Calculated properties

Q: What does HSE06 give for PtSnO4 (space group Cmmm)?
A: The mean atomic volume is 11.4 Å³ per atom.

Task: estimate the the study of a defect in DD-RSH-CAM (with r2SCAN+rVV10's lattice and size correction) result for a Sn dopant on a Bi site in SrBi2O4 (space group C2/m).
Answer: donor level below the CBM (DD-RSH-CAM) 2.09 eV, DD-RSH-CAM acceptor ionisation energy of the defect, measured from the valence band edge 2.72 eV and distance of the deepest charge transition level from the closer band edge, calculated with DD-RSH-CAM 2.09 eV

Q: What does r2SCAN give for Mg3Pt2Al (space group Fd-3m)?
A: The net spin moment is 0.00 Bohr magnetons per atom.

Q: What does r2SCAN+rVV10 give for PbSnTe2 (space group P4/mmm)?
A: The elongation of the equilibrium morphology is 1, the equilibrium crystal shape (ECS) flatness is 1, the dominant facet family's share of the equilibrium crystal shape (ECS) area is 27 %, the area-weighted mean surface energy from the Wulff construction is 0.37 J/m^2, the formation energy E_f of 5 nm NPs is -0.282 eV atom⁻¹ and the sphericity of the Wulff shape is 0.94.

Task: estimate the a search for surface states (r2SCAN+rVV10) result for Cd3ZnSe4 (space group P-43m).
Answer: calculated energy depth to which empty surface states extend into the bandgap 0.00 eV, calculated extent of occupied surface states into the band gap 0.04 eV and calculated total extent of surface states into the band gap 0.04 eV

Task: estimate the r2SCAN result for W24Mo7Si (space group Fm-3m).
Answer: calculated VBM–CBM gap 0.00 eV

Q: What does the study of a defect (r2SCAN, against HSE06's band edges) give for interstitial Mg in Ag2InBSe4 (space group I-4)?
A: The ΔH_f of the defect at E_F = E_VBM + E_g/2 in its most favorable growth limit is 2.74 eV and the midgap interstitial formation energy E_form relative to the elemental phase is -0.10 eV.

Q: What does derived from HSE06, and from the study of doping limits (r2SCAN+rVV10, against HSE06's band edges) give for orthorhombic HgO?
A: The separation of the n-type and p-type Fermi-level pinning energies is 2.46 eV.

Q: What does r2SCAN+rVV10 give for a (311)-oriented CaGe(PO4)2 surface (space group C2/c)?
A: The electron affinity E_ea calculated with a semilocal XC functional is 3.36 eV and the semilocal IP is 8.63 eV.

Task: estimate the r2SCAN result for a (113)-oriented ZrCuGe2 surface (space group P4/nmm).
Answer: E_vac − E_F 4.10 eV

Task: estimate the r2SCAN result for AlCrO3 (space group R-3).
Answer: largest local moment 2.38 Bohr magnetons, magnetization 0.00 T and FM stabilisation energy against the most favourable competing order -97 meV per magnetic atom

Q: What does r2SCAN give for the (30-31) surface of CaSn3O4 (space group P-62c) (remark: perhaps lowered by a distortion)?
A: The surface energy per unit area is 0.35 J/m^2.